First-principles data

Task: estimate the r2SCAN result for Pb8Te (I4/mmm).
Answer: heat of formation -0.01 eV/atom

Q: What does r2SCAN give for monoclinic Hf3IrSi3 (No. 12)?
A: The cell volume per atom is 16.6 Å³ per atom.

Q: What does r2SCAN+rVV10 give for orthorhombic Er2YbSe4 (No. 62)?
A: The heat of formation is -2.22 eV/atom.

Task: estimate the r2SCAN result for rhombohedral Sc4Ni2Cu (No. 166).
Answer: unscreened Drude plasma frequency ħω_p 3.62 eV, lowest plasmon excitation energy 12.92 eV, plasmonic quality factor −ε_1/ε_2 at 633 nm 0.08, solar absorptance of an opaque sample 44 %, light transmittance τ_v of a 10 nm layer 40 % and spectral extent of optical hyperbolicity 0.00 eV

Q: What does r2SCAN give for monoclinic Ti3Pd7 (No. 12)?
A: The cell volume per atom is 14.9 Å³ per atom.

Task: estimate the r2SCAN+rVV10 result for monoclinic CuGeSe3 (No. 12).
Answer: heat of formation -0.22 eV/atom

Q: What does r2SCAN give for hexagonal UIrB3 (No. 194)?
A: The worst-axis ρ_0λ is 18.9 ×10⁻¹⁶ Ω m² and the degree of spin polarization of the current is -2 %.

Task: estimate the r2SCAN result for orthorhombic ErPdGa2 (No. 63).
Answer: mean Bader basin volume V_Bader of Er 15.8 Å^3, mean Bader basin volume V_Bader of Pd 21.1 Å^3 and mean Bader basin volume V_Bader of Ga 17.4 Å^3

Q: What does r2SCAN give for monoclinic Ba2ZnGe2 (No. 12)?
A: The N_5d(E_F) of Ba in states/(eV·Ba atom) is 0.041, the N_3d(E_F) of Zn in states/(eV·Zn atom) is 0.001, the N_4s(E_F) of Ge in states/(eV·Ge atom) is 0.006 and the N_4p(E_F) of Ge in states/(eV·Ge atom) is 0.030.

Task: estimate the r2SCAN result for LaGa2 (I41/amd).
Answer: shear modulus μ 52.7 GPa, elastic modulus (E) 128 GPa, ν 0.21, calculated density 6.48 g/cm3, bulk modulus −V(∂P/∂V) 73.2 GPa and universal elastic anisotropy index 0.31

Q: What does r2SCAN give for monoclinic KSi2P3 (No. 15)?
A: The avg. Bader charge (K) is 0.81 e, the avg. Bader charge (Si) is 2.08 e and the avg. Bader charge (P) is -1.66 e.

Task: estimate the r2SCAN result for La6In2Ge (P-62m).
Answer: mean Bader basin volume V_Bader of La 30.1 Å^3, mean Bader basin volume V_Bader of In 42.1 Å^3 and mean Bader basin volume V_Bader of Ge 35.4 Å^3

Q: What does r2SCAN give for monoclinic PdAg2Ga8 (No. 12)?
A: The ε_2 at 0.5 eV excluding the intraband (Drude) term is 110, the ε_2 at 0.75 eV excluding the intraband (Drude) term is 79, the ε_2 at 1 eV excluding the intraband (Drude) term is 56, the ε_2 at 1.25 eV excluding the intraband (Drude) term is 50, the ε_2 at 1.5 eV excluding the intraband (Drude) term is 46 and the ε_2 at 2 eV excluding the intraband (Drude) term is 32.

Task: estimate the r2SCAN result for orthorhombic Lu3Pd2Ga9 (No. 71).
Answer: 4s-projected electron count per Ga site in the occupied bands 0.9, E_F-referenced center of mass of the occupied Ga 4s partial DOS -7.67 eV, 4p-projected electron count per Ga site in the occupied bands 2.2 and E_F-referenced center of mass of the occupied Ga 4p partial DOS -4.17 eV

Task: estimate the r2SCAN result for trigonal Am2O2Se (No. 164).
Answer: 6d-projected electron count per Am site in the occupied bands 1.3, E_F-referenced center of mass of the occupied Am 6d partial DOS -3.92 eV, 5f-projected electron count per Am site in the occupied bands 6.3, E_F-referenced center of mass of the occupied Am 5f partial DOS -0.95 eV, 2p-projected electron count per O site in the occupied bands 4.7 and E_F-referenced center of mass of the occupied O 2p partial DOS -4.12 eV

Task: estimate the HSE06 result for La3CrWO6S3 (P63/m).
Answer: theoretical minimum direct energy gap 2.69 eV and theoretical band gap with SOC 2.61 eV

Q: What does r2SCAN give for rhombohedral Zr3VZn8 (No. 160)?
A: The D(E_F) is 0.35 per eV per atom.

Task: estimate the r2SCAN result for Ba2Ag4ZnGa3 (P-4m2) (remark: elastically unstable).
Answer: calculated density 6.96 g/cm3

Task: estimate the r2SCAN result for orthorhombic silver thiogallate.
Answer: shear modulus μ 21.1 GPa, elastic modulus (E) 57.4 GPa, ν 0.36, calculated density 4.65 g/cm3, bulk modulus −V(∂P/∂V) 67.2 GPa and universal elastic anisotropy index 0.21
In the lab, AgGaS2 (I-42d) shows a shear modulus of 19 GPa, a Young's modulus of 52 GPa, a Poisson's ratio of 0.37, a density of 4.58 g/cm³ and a bulk modulus of 66.8 GPa.

Q: What does r2SCAN+rVV10 give for the 119Sn Mössbauer parameters of monoclinic CsBiSnSe4 (No. 11)?
A: The Sn isomer shift δ (vs. CaSnO3 or SnO2) is 1.50 mm/s, the nuclear quadrupole splitting of Sn is 0.50 mm/s, the V_zz(Sn) is -5.47 ×10²¹ V/m² and the η_Q(Sn) is 0.84.

Task: estimate the r2SCAN+rVV10 result for monoclinic Tl3RhCl7 (No. 8).
Answer: E_F-referenced center of mass of the occupied Cl 3p partial DOS -2.69 eV

Q: What does r2SCAN give for hexagonal ScCuZn (No. 189)?
A: The real part of the dielectric function at 633 nm is 1.4 and the imaginary part of the dielectric constant at a wavelength of 633 nm is 18.

Q: What does HSE06 give for orthorhombic NiOCl (No. 59)?
A: The largest unsigned sphere-projected magnetic moment among nickel sites is 1.20 μB and the largest unsigned sphere-projected magnetic moment among oxygen sites is 0.16 μB.

Q: What does r2SCAN give for tetragonal ScIn2 (No. 141)?
A: The worst-axis ρ_0λ is 39.8 ×10⁻¹⁶ Ω m².